DFT results

When a (0 1 0)-oriented oP10-iron tetraboride surface (10.5-Å-thick slab) is calculated with DFT (LDA) (remark: doubtful), the density of states within about 0.2 eV of the Fermi level is 0.252 states/eV per atom.

We ran DFT-r2SCAN on monoclinic TiPdSi2 (space group P2_1/m) and found that its density of states within about 0.2 eV of the Fermi level is 0.290 states/eV per atom.

We ran DFT-PBEsol on the (0 0 1) face of cubic yttrium(III) phosphide (YP) (space group Fm-3m) (11.2-Å-thick slab) and found that its density of states within about 0.2 eV of the Fermi level is 0.090 states/eV per atom.

When the (001) surface of C54 TiGe2 (space group Fddd) (10.9 Å film) is calculated with DFT-PBEsol, the density of states within about 0.2 eV of the Fermi level is 0.733 states/eV per atom.

When the (11-20) surface of Ag2F (space group P-3m1) (7.2 Å film) is calculated with PBE+D4, the density of states within about 0.2 eV of the Fermi level is 0.136 states/eV per atom.

We ran DFT-PBEsol on a (100) surface slab of CoPd (approx. thickness: 8 Å, orientation: {110} (parent cubic basis), substitution: Ni for outermost Pd) and found that its density of states within about 0.2 eV of the Fermi level is 1.250 states/eV per atom, its spin polarisation near the Fermi level is -75.78 % and its largest spin moment on one atom is 1.998 μB.

We ran DFT-PBEsol on a (1 0 0)-oriented monoclinic RuCuAl4 surface (space group P2_1/m) (8.2-Å-thick slab) and found that its density of states within about 0.2 eV of the Fermi level is 0.459 states/eV per atom.

We ran DFT-r2SCAN on a (1 0 0)-oriented orthorhombic HfPtGe2 surface (space group Pmn2_1) (7.6-Å-thick slab) and found that its density of states within about 0.2 eV of the Fermi level is 0.576 states/eV per atom.

When a (0 1 0)-oriented orthorhombic Pb3GeSn2 surface (space group Imm2) (13.9-Å-thick slab) is calculated with DFT-r2SCAN (remark: doubtful), the density of states within about 0.2 eV of the Fermi level is 0.185 states/eV per atom.

When a sheet of 2H-VS2 (space group P63/mmc) (1 layer) is calculated with rev-vdW-DF2, the density of states within about 0.2 eV of the Fermi level is 0.462 states/eV per atom, the spin polarisation near the Fermi level is -10.52 % and the largest spin moment on one atom is 0.806 μB.

When a (0 1 0)-oriented orthorhombic TaNbW2Mo2 surface (space group Amm2) (9.0-Å-thick slab) is calculated with DFT-PBEsol, the density of states within about 0.2 eV of the Fermi level is 0.782 states/eV per atom.

When cubic Tl2WCl6 (space group Fm-3m) is calculated with DFT-PBEsol, the density of states within about 0.2 eV of the Fermi level is 1.185 states/eV per atom.

We ran DFT-PBE on a (1 0 1)-oriented tetragonal CoIrSi4 surface (space group P4/mmm) (6.4-Å-thick slab) and found that its density of states within about 0.2 eV of the Fermi level is 0.487 states/eV per atom.

When the (001) surface of SnGe3 (space group C2/m) (21.4 Å film, hydrogen-capped) is calculated with DFT-PBEsol (remark: doubtful), the density of states within about 0.2 eV of the Fermi level is 0.023 states/eV per atom.

When a (1 1 0)-oriented tetragonal TiNbRu2 surface (space group P4/mmm) (8.7-Å-thick slab) is calculated with DFT-r2SCAN, the density of states within about 0.2 eV of the Fermi level is 0.660 states/eV per atom.

When a (1 0 0)-oriented tetragonal SrPd2Ge2 surface (space group I4/mmm) (6.6-Å-thick slab) is calculated with optB88-vdW, the density of states within about 0.2 eV of the Fermi level is 0.462 states/eV per atom.

When a (10-10) surface slab of palladium (Pd) (~9 Å thick) is calculated with DFT-PBEsol, the density of states within about 0.2 eV of the Fermi level is 1.663 states/eV per atom.

We ran optB86b-vdW on a (1 1 0)-oriented orthorhombic TiGeSi surface (space group F222) (4.2-Å-thick slab) (remark: doubtful) and found that its density of states within about 0.2 eV of the Fermi level is 0.437 states/eV per atom.

When a (1 0 0)-oriented γ''-Ni3Nb surface (space group I4/mmm) (3.6-Å-thick slab) is calculated with DFT-PBEsol, the density of states within about 0.2 eV of the Fermi level is 1.567 states/eV per atom.

We ran DFT-PBE on a (10-10)-oriented hexagonal PtTe surface (space group P6_3/mmc) (11.0-Å-thick slab) (remark: doubtful) and found that its density of states within about 0.2 eV of the Fermi level is 0.505 states/eV per atom.

When the (100) surface of orthorhombic TiNiSi (space group Pnma) (12.3 Å film) is calculated with DFT (LDA), the density of states within about 0.2 eV of the Fermi level is 0.610 states/eV per atom.

We ran DFT-PBE on a (0 1 0)-oriented monoclinic Cs4NF surface (space group C2/m) (4.5-Å-thick slab) (remark: doubtful) and found that its density of states within about 0.2 eV of the Fermi level is 0.789 states/eV per atom.

We ran SCAN on a (0001)-oriented dhcp aluminium surface (space group P6_3/mmc) (7.1-Å-thick slab) and found that its density of states within about 0.2 eV of the Fermi level is 0.347 states/eV per atom.

We ran DFT-r2SCAN on NiSi (space group Pmmn) and found that its density of states within about 0.2 eV of the Fermi level is 0.259 states/eV per atom and its mean Fermi velocity is 6.115 10⁵ m/s.

When a (0 1 0)-oriented orthorhombic HfTaNbC3 surface (space group Imm2) (4.5-Å-thick slab) is calculated with DFT-PBE, the density of states within about 0.2 eV of the Fermi level is 0.378 states/eV per atom.

When the (100) surface of WMo (space group Cmmm) (9.4 Å film) is calculated with WC, the density of states within about 0.2 eV of the Fermi level is 0.970 states/eV per atom.

When a (1 1 0)-oriented CsCl-type ScAg surface (7.2-Å-thick slab) is calculated with DFT-PBEsol, the density of states within about 0.2 eV of the Fermi level is 1.174 states/eV per atom.

We ran PW91 on Fe2Ni2AsP (space group R-3m) and found that its density of states within about 0.2 eV of the Fermi level is 1.019 states/eV per atom, its spin polarisation near the Fermi level is -60.17 % and its largest spin moment on one atom is 0.819 μB.

We ran WC on a (0 0 1)-oriented tetragonal W2Mo surface (space group I4/mmm) (4.7-Å-thick slab) and found that its density of states within about 0.2 eV of the Fermi level is 1.999 states/eV per atom.

When the (100) surface of V3B2 (space group P4/mbm) (5.7 Å film) is calculated with DFT-r2SCAN, the density of states within about 0.2 eV of the Fermi level is 0.832 states/eV per atom.

We ran DFT-PBE on a (10-10)-oriented trigonal AuCu3Sn4 surface (space group P-3m1) (10.8-Å-thick slab) (remark: doubtful) and found that its density of states within about 0.2 eV of the Fermi level is 0.450 states/eV per atom.

We ran DFT-PBEsol on orthorhombic CoNiAl2 (space group Pmma) and found that its density of states within about 0.2 eV of the Fermi level is 0.556 states/eV per atom.